{"compound": "Te2O5 (tellurium pentoxide)", "space_group": "P2_1", "method": "HSE06 hybrid DFT", "calculated electronic band gap [eV]": 3.17}
{"compound": "chalcopyrite copper aluminium disulphide", "experiment": "band gap 3.49 eV (chalcopyrite)", "method": "HSE06 hybrid DFT", "calculated electronic band gap [eV]": 3.17}